DFT results

compound  system  theory  remark  minimum He ion energy to give the threshold recoil [eV]  minimum Ne ion energy to give the threshold recoil [eV]  minimum Ar ion energy to give the threshold recoil [eV]  minimum Kr ion energy to give the threshold recoil [eV]  minimum Xe ion energy to give the threshold recoil [eV]  minimum electron energy to give the threshold recoil [keV]
initially adsorbate-free Cu(111) slab with N added at an areal density of 18.2 nm⁻²  recoil ejection of N from the surface, 0.66 nm² slab at 0 K, outermost N launched along the outward normal, 4 bonds to substrate Cu  r2SCAN molecular dynamics  this method missed its lab check on differences between elements' cohesive energies; may be off, as the trajectory didn't conserve energy well; from the kinematics of one elastic head-on hit from behind, so not a sputtering threshold  8.95  6.39  8.05  12.6  17.8  38.1
(100)-oriented Ge slab with a 2×1 reconstruction and every dimer atom singly terminated by H  recoil ejection of H from the surface, 1.28 nm² cell at 0 K, topmost H with 1 H-Ge bond to the surface, kick at 25° from the outward normal and a random open azimuth  r2SCAN molecular dynamics  this method missed its lab check on differences between elements' cohesive energies; from the kinematics of one elastic head-on hit from behind, so not a sputtering threshold  5.03  17.8  33.7  68.8  107  1.48
HBr/Si(100) at a coverage of 6.8 HBr per nm² (starting from the clean p(2×2) buckled-dimer surface)  recoil ejection of Br from the surface, 1.18 nm² slab at 0 K, outermost Br launched along the outward normal, 1 bond to substrate Si  r2SCAN molecular dynamics  this method missed its lab check on differences between elements' cohesive energies; may be off, as the trajectory didn't conserve energy well; from the kinematics of one elastic head-on hit from behind, so not a sputtering threshold  22.0  6.22  4.50  4.01  4.26  129